Simulation summary

Formula	Space group	Method	Result
KIrSe2	P-3m1	DFT (r2SCAN)	bulk modulus K 65 GPa
K3BiO4	P-1	a photodiode's simulation (drift-diffusion, with HSE06's gap and AMSET on r2SCAN's bands)	photodiode 3 dB bandwidth 0.71 GHz; efficiency-bandwidth product 0.71 GHz; saturation photocurrent density 31.8 A/cm²; photodiode quantum efficiency (QE) at 248 nm 100 %